* rhombohedral CsBiSTe (R3m, No. 160): PBEsol0+SOC theoretical energy gap 1.72 eV
* monoclinic K₂AlInO₄ (P2/m, No. 10): r2SCAN+D3(BJ) (remark: doubtful) direction-averaged hole mass mh (harmonic mean) 1.447 m_0
* Mn4Rh4BiSb3 (P-43m): r2SCAN V/N 19.3 Å³/atom
* trigonal Cd₆S₅Se (P3m1, No. 156): r2SCAN lowest q = 0 optical phonon frequency ν_opt (minus sign if imaginary) 23.67 cm-1, orientation-averaged phonon thermal conductivity at 300 K 7.501 W/(m·K), phonon thermal conductivity perpendicular to the c-axis at 300 K 8.158 W/(m·K), isotopically pure lattice thermal conductivity κ_pure at 300 K, averaged over x, y and z 7.755 W/(m·K)
* NaHSe (P21/m): AM05 (remark: without LO-TO splitting) highest optical phonon frequency at Γ 2175 cm-1
* WRhAl (P3112): HSE06 near-Fermi-level density of states (DOS, window half-width ≈ 0.2 eV) 0.420 states/eV per atom
* tetragonal Ga₄PAs₂Sb (P4̄2m, No. 111): r2SCAN bulk modulus K 70 GPa
* trigonal BaSi2 (P-3m1): r2SCAN basal-plane ρλ 27.18 10⁻¹⁶ Ω m², ρ0λ along c 36.53 10⁻¹⁶ Ω m²
* cubic MgSc₂Ga (Fm3̄m, No. 225): r2SCAN near-Fermi-level density of states (DOS, window half-width ≈ 0.2 eV) 0.650 states/eV per atom, average Fermi velocity 3.045 10⁵ m/s, directionally averaged bare plasma frequency 3.030 eV, (ρλ)_avg over directions 18.38 10⁻¹⁶ Ω m²
* TiAl3-type VPd₃, ε_biax = +2% in the (001) plane, all other strains zero: r2SCAN (remark: without LO-TO splitting) highest optical phonon frequency at Γ 195 cm-1
* rhombohedral Cd₂Sn₂ZnSe₅ (R3m, No. 160): LDA theoretical energy gap 0.18 eV
* Au2Zn3 (R-3m), on the lattice of Pd2Zn3: r2SCAN near-Fermi-level density of states (DOS, window half-width ≈ 0.2 eV) 0.204 states/eV per atom
* TiGaAl (P-6m2): PET-OMAD-S (machine-learned potential) single-crystal elastic constant C44 72.83 GPa, Poisson's ratio (Hill) 0.287, vL (polycrystal) 5.907 km s⁻¹, transverse acoustic velocity vT in polycrystalline form 3.227 km s⁻¹, Debye temperature derived from elastic moduli 430.2 K
* 8H-SiC (P6₃mc, No. 186), +3% [11̄00] uniaxial strain: r2SCAN ε(0) 10.0; vs measured: unstrained SiC (phase not stated): static permittivity 9.72 (300 K)
* monoclinic Cs₃Bi₃SeS₅ (Cm, No. 8): r2SCAN+D4 average electron effective mass 0.24 m_0
* orthorhombic BeHgMnTe₃ (Imm2, No. 44): PBEsol (remark: not the ground state; without LO-TO splitting) highest optical phonon frequency at Γ 430 cm-1